DFT results

## CO2(a) → CO(a) + O(a) on the Mo(110) facet
harmonic transition-state theory on rev-vdW-DF2 results
remark: this method missed its lab check on barriers
log10 of the forward rate constant in s⁻¹ at 200 °C: 11.0
log10 of the forward rate constant in s⁻¹ at 300 °C: 11.4
log10 of the forward rate constant in s⁻¹ at 400 °C: 11.8
log10 of the reverse rate coefficient in s⁻¹ per surface site at 300 °C, for unit coverages of the reacting species: -2.7
base-10 logarithm of the reactive sticking coefficient at 300 °C: 0.0

## reaction Ru(CO)* → Ru* + CO* on Ru(0001) precovered with 9.8 CO per nm², 1.02 nm² cell
harmonic transition-state theory on rev-vdW-DF2 results
remark: this method missed its lab check on clean surfaces' barriers; an adsorbed state may be short-lived; only an estimate, as no saddle converged; may be too fast, as any rise to the separated fragments isn't counted
log10 of the forward rate constant in s⁻¹ at 200 °C: 11.7
log10 of the forward rate constant in s⁻¹ at 300 °C: 11.9
log10 of the forward rate constant in s⁻¹ at 400 °C: 12.1

## reaction CCHCHCCHCHCH2CO* + O* → CCHCHCCHCHCHCO* + OH* on the Rh(211) surface
harmonic transition-state theory on optB88-vdW//rev-vdW-DF2 results
remark: the same calculation in rev-vdW-DF2 missed its lab check on barriers
log10 of the site-normalized forward rate constant in s⁻¹ at unit coverages, 200 °C: -1.0
log10 of the site-normalized forward rate constant in s⁻¹ at unit coverages, 300 °C: 1.5
log10 of the site-normalized forward rate constant in s⁻¹ at unit coverages, 400 °C: 3.2
log10 of the reverse rate coefficient in s⁻¹ per surface site at 300 °C, for unit coverages of the reacting species: 0.0